First-principles data

With r²SCAN, we obtain for GaSr3PO3 (space group P63/mmc, hexagonal) a density of 3.866 g/cm³, a ⟨dNN⟩ of 2.225 Å, a lattice parameter a of 5.754 Å, a c lattice constant of 12.33 Å and an average Ga-site bond length (3 nearest neighbors) of 1.746 Å.
With PET-OMat-S (machine-learned potential), we obtain for Cu2La2SbP (space group P-6m2, hexagonal) a min. optical phonon freq. at Γ (imag. as negative) of 29.72 cm⁻¹.